Computed values

Formula & Symmetry & Method & Result \\
\hline
rhombohedral Pu2BrCl4 & R-3m, rhombohedral & r2SCAN+U & interband ε2 at 0.5 eV 0.00; interband ε2 at 0.75 eV 0.00; interband ε2 at 1 eV 0.17; interband ε2 at 1.25 eV 0.09; interband ε2 at 1.5 eV 0.20; interband ε2 at 2 eV 0.25 \\
SrRhCuSb2 & P4/nmm & DFT-r2SCAN & interband ε2 at 3 eV 8.7; interband ε2 at 5 eV 7.9 \\
monoclinic Ca8Mg2Zn & C2/m, monoclinic & DFT-r2SCAN & interband ε2 at 3 eV 3.4; interband ε2 at 5 eV 2.6 \\
hexagonal AlZr4N3 & P6_3/mmc, hexagonal & DFT-r2SCAN & interband ε2 at 3 eV 8.1; interband ε2 at 5 eV 6.0 \\
orthorhombic Y2As & Cmcm, orthorhombic & r2SCAN+rVV10 & interband ε2 at 3 eV 8.6; interband ε2 at 5 eV 7.7 \\
V12Pt3Si & Pmmm & DFT-r2SCAN & interband ε2 at 3 eV 17; interband ε2 at 5 eV 9.6 \\
tetragonal HfAuZn2 & P4/mmm, tetragonal & DFT-r2SCAN & interband ε2 at 3 eV 8.6; interband ε2 at 5 eV 11 \\
PdCu5Al2 & Pbam & DFT-r2SCAN & interband ε2 at 3 eV 11; interband ε2 at 5 eV 5.8 \\
monoclinic Sc4CNS2 & P2/m, monoclinic & DFT-r2SCAN & interband ε2 at 3 eV 6.3; interband ε2 at 5 eV 7.7 \\
orthorhombic LaAu6Zn6 & Immm, orthorhombic & DFT-r2SCAN & interband ε2 at 3 eV 8.4; interband ε2 at 5 eV 5.7 \\
tetragonal Hf2PdPt9 & P4/mmm, tetragonal & DFT-r2SCAN & interband ε2 at 0.5 eV 79; interband ε2 at 0.75 eV 38; interband ε2 at 1 eV 30; interband ε2 at 1.25 eV 27; interband ε2 at 1.5 eV 31; interband ε2 at 2 eV 36 \\
tetragonal Ca2MgGa3Al4 & P-4m2, tetragonal & DFT-r2SCAN & interband ε2 at 0.5 eV 33; interband ε2 at 0.75 eV 33; interband ε2 at 1 eV 30; interband ε2 at 1.25 eV 17; interband ε2 at 1.5 eV 25; interband ε2 at 2 eV 33 \\
orthorhombic BaBiSb & Cmcm, orthorhombic & r2SCAN+rVV10 & interband ε2 at 0.5 eV 33; interband ε2 at 0.75 eV 23; interband ε2 at 1 eV 19; interband ε2 at 1.25 eV 13; interband ε2 at 1.5 eV 8.3; interband ε2 at 2 eV 8.1 \\
tetragonal Mg2Pd4Pt2P & I4/mmm, tetragonal & DFT-r2SCAN & interband ε2 at 0.5 eV 51; interband ε2 at 0.75 eV 49; interband ε2 at 1 eV 44; interband ε2 at 1.25 eV 35; interband ε2 at 1.5 eV 26; interband ε2 at 2 eV 14 \\
Ta2Nb2C3 & C2/m & DFT-r2SCAN & interband ε2 at 3 eV 17; interband ε2 at 5 eV 11 \\
rhombohedral BaAg3 & R-3m, rhombohedral & DFT-r2SCAN & interband ε2 at 0.5 eV 42; interband ε2 at 0.75 eV 52; interband ε2 at 1 eV 33; interband ε2 at 1.25 eV 21; interband ε2 at 1.5 eV 12; interband ε2 at 2 eV 7.0 \\
hexagonal Mg14ZrSn & P-6m2, hexagonal & DFT-r2SCAN & interband ε2 at 3 eV 8.5; interband ε2 at 5 eV 1.4 \\
Rb2GdIrO6 & Fm-3m & DFT-r2SCAN & interband ε2 at 0.5 eV 1.5; interband ε2 at 0.75 eV 19; interband ε2 at 1 eV 4.3; interband ε2 at 1.25 eV 1.1; interband ε2 at 1.5 eV 1.3; interband ε2 at 2 eV 10 \\
La3Ir2Pd2Ge4 & Immm & DFT-r2SCAN & interband ε2 at 3 eV 11; interband ε2 at 5 eV 8.8 \\
tetragonal Ti2Rh9Pd & P4/mmm, tetragonal & DFT-r2SCAN & interband ε2 at 0.5 eV 151; interband ε2 at 0.75 eV 106; interband ε2 at 1 eV 77; interband ε2 at 1.25 eV 60; interband ε2 at 1.5 eV 44; interband ε2 at 2 eV 40 \\
hexagonal LaYGa6 & P-6m2, hexagonal & DFT-r2SCAN & interband ε2 at 0.5 eV 48; interband ε2 at 0.75 eV 38; interband ε2 at 1 eV 39; interband ε2 at 1.25 eV 42; interband ε2 at 1.5 eV 50; interband ε2 at 2 eV 33 \\
La2RuCu3Ga4 & P-4m2 & DFT-r2SCAN & interband ε2 at 3 eV 8.5; interband ε2 at 5 eV 7.2 \\
orthorhombic Ca2NiCu2 & Immm, orthorhombic & DFT-r2SCAN & interband ε2 at 3 eV 7.2; interband ε2 at 5 eV 3.9 \\
TiTaSi & Fddd & DFT-r2SCAN & interband ε2 at 0.5 eV 50; interband ε2 at 0.75 eV 35; interband ε2 at 1 eV 29; interband ε2 at 1.25 eV 26; interband ε2 at 1.5 eV 24; interband ε2 at 2 eV 23 \\